compound	symmetry	system	theory	remark	result
AlB₂ (aluminum boride)	P6/mmm, no. 191	cell and coordinates from the r²SCAN meta-GGA	LAK	-	G/A (ballistic) across (0001) 1.02 ×10¹⁵ S/m²; G/A (ballistic) across (101̄0) 0.744 ×10¹⁵ S/m²; G/A (ballistic) across (112̄0) 0.708 ×10¹⁵ S/m²; G/A (ballistic) across (101̄1) 0.826 ×10¹⁵ S/m²
ordered Mg₀.₅Cd₀.₅Ag	Fm3̄m, no. 225	cell and coordinates from the r²SCAN meta-GGA	LAK	-	G/A (ballistic) across (001) 0.800 ×10¹⁵ S/m²; G/A (ballistic) across (110) 0.786 ×10¹⁵ S/m²; G/A (ballistic) across (111) 0.829 ×10¹⁵ S/m²
YRhSn	P-62m	r2SCAN structure	r2SCAN + spin-orbit coupling	-	G/A (ballistic) across (0001) 0.473 ×10¹⁵ S/m²; G/A (ballistic) across (101̄0) 0.285 ×10¹⁵ S/m²; G/A (ballistic) across (112̄0) 0.290 ×10¹⁵ S/m²; G/A (ballistic) across (101̄1) 0.434 ×10¹⁵ S/m²
Ti2Be17	R-3m	r2SCAN structure	DFT-PBEsol	-	G/A (ballistic) across (0001) 0.410 ×10¹⁵ S/m²; G/A (ballistic) across (101̄0) 0.434 ×10¹⁵ S/m²; G/A (ballistic) across (112̄0) 0.426 ×10¹⁵ S/m²; G/A (ballistic) across (101̄1) 0.425 ×10¹⁵ S/m²
L12 LuPd₃	-	cell and coordinates from the r²SCAN meta-GGA	DFT (r2SCAN)	-	G/A (ballistic) across (001) 0.514 ×10¹⁵ S/m²; G/A (ballistic) across (110) 0.556 ×10¹⁵ S/m²; G/A (ballistic) across (111) 0.587 ×10¹⁵ S/m²
TaTe4	P4/mcc	r2SCAN structure	DFT (r2SCAN)	without dispersion, so weakly bound layers or chains may lie too far apart	G/A (ballistic) across (001) 0.250 ×10¹⁵ S/m²; G/A (ballistic) across (100) 0.123 ×10¹⁵ S/m²; G/A (ballistic) across (110) 0.122 ×10¹⁵ S/m²; G/A (ballistic) across (101) 0.205 ×10¹⁵ S/m²; G/A (ballistic) across (111) 0.182 ×10¹⁵ S/m²
NaCl-type ZrAs	-	cell and coordinates from the r²SCAN meta-GGA	hybrid DFT (HSE06)	the lattice has imaginary phonons at 295 K in one or more functionals	G/A (ballistic) across (001) 0.640 ×10¹⁵ S/m²; G/A (ballistic) across (110) 0.730 ×10¹⁵ S/m²; G/A (ballistic) across (111) 0.775 ×10¹⁵ S/m²
intermetallic PtIn₂	Fm3̄m, no. 225	cell and coordinates from the r²SCAN meta-GGA	LAK	-	G/A (ballistic) across (001) 0.794 ×10¹⁵ S/m²; G/A (ballistic) across (110) 0.761 ×10¹⁵ S/m²; G/A (ballistic) across (111) 0.796 ×10¹⁵ S/m²